Simulation summary

SmScO₃ perovskite, Pnma (No. 62), relaxed to zero stress; r2SCAN+rVV10 (remark: not checked against measurements); mean bond length of Sm: 2.410 Å; shortest bond of Sm: 2.289 Å; effective coordination number of Sm: 6.3; largest displacement of Sm from its ideal site: 0.36 Å; mean bond length of Sc: 2.096 Å; shortest bond of Sc: 2.083 Å